PBE predicts that C on the N site (site 2 of 4) in Al2TaNbN4O2 (No. 1) (dopant: C, 25%) has a unit-cell parameter a of 5.590 Å, a lattice parameter b of 5.834 Å, a cell parameter along the c axis of 5.871 Å, an average distance from the dopant site to its 3 nearest neighbors of 1.991 Å and a relative change in volume per atom of 3.921 %. PBE predicts that GeSi5 (P-1) has a unit-cell parameter a of 3.906 Å, a lattice parameter b of 6.766 Å and a cell parameter along the c axis of 10.31 Å. PBE predicts that La5YO9 (No. 156) has a unit-cell parameter a of 3.898 Å and a cell parameter along the c axis of 18.39 Å. LDA gives Fe3CoPtNi (No. 156) a unit-cell parameter a of 3.974 Å and a cell parameter along the c axis of 4.960 Å.